First-principles data

crystal	space group	case	functional	remark	vacuum work function [eV]
ThCr2Si2-type BaPd2As2(100) slab	-	d_slab = 8.9 Å	DFT-PBEsol	-	3.70
nickeline (NiAs)	P63/mmc	(10-10) surface, 9.5 Å film	r2SCAN+rVV10	-	5.07
orthorhombic HfVN2(001) slab	Pmmn	d_slab = 10.2 Å	DFT-r2SCAN	-	3.76
monoclinic WIrO4(001) slab	P21/c	d_slab = 7.8 Å	DFT-r2SCAN	-	4.94
rhombohedral In2PAs(11-20) slab	R-3m	d_slab = 3.9 Å	DFT-PBEsol	-	4.68
rhombohedral B2NP(11-20) slab	R3m	d_slab = 4.3 Å	DFT (LDA)	-	5.69
tetragonal CeFeCoP2(100) slab	I-4m2	d_slab = 3.7 Å	DFT-PBEsol	doubtful	4.44
hexagonal Sc2CuGeN4(11-20) slab	P-6m2	d_slab = 5.1 Å	DFT-PBEsol	-	4.12